Calculated properties

At the AFQMC on cohesion (with the RPA's size correction) level, AgMg₂GaTe₄ (I4̄2m, #121) shows a cohesive energy by AFQMC of 3.00 eV per atom and a share of the cohesive energy that comes from correlation of 40 %.

At the r2SCAN level, Ho₃Ni₂Si₃ (Cmcm, #63) shows a shear modulus of 74.1 GPa and a Young's modulus of 182 GPa.

According to r2SCAN+rVV10, HgCdTeSe (R3m) has a net magnetic moment of 0.00 μB per atom.

According to r2SCAN+rVV10, hexagonal Ge₂Sb₂Te₅ (P3̄m1, #164) has a bulk modulus of 33 GPa. When it is measured, the bulk modulus is 44 GPa (trigonal, 298 K, Birch-Murnaghan fit, K' fixed at 4, high-pressure X-ray diffraction).

At the r2SCAN level, the (110) surface plane of Na₂HgGeSe₄ (I4̄2m, #121) shows a surface energy of 0.19 J/m².

According to HSE06, KAuTl₄ (Pmma, #51) has a calculated band gap of 0.00 eV.

According to HSE06, Na10O3Cl4 (I4/mmm) has a calculated least direct gap of 3.57 eV.

According to r2SCAN, NaLiS (P4/nmm, #129) has a density of 1.98 g/cm³, an energy above competing phases of -10 meV/atom and a cohesive energy of 3.27 eV/atom.

According to r2SCAN, spinel MnCr2S4 (Fd-3m) has a net magnetic moment of 0.86 μB per atom. When it is measured, the saturation moment per atom is 0.181 μB (spinel, 4.2 K, at 10 kOe).

At the r2SCAN level, PrAu₂Al (Pnma, #62) shows a formation energy of -0.81 eV per atom.

According to HSE06, Ba₃Si₄P₆ (P2₁/m, #11) has a calculated least direct gap of 1.08 eV and a calculated band gap with spin-orbit coupling of 1.08 eV.

According to AFQMC on cohesion (with the RPA's size correction), MgBe2P2 (P-3m1) has a cohesive energy by AFQMC of 3.73 eV per atom and a share of the cohesive energy that comes from correlation of 37.8 %.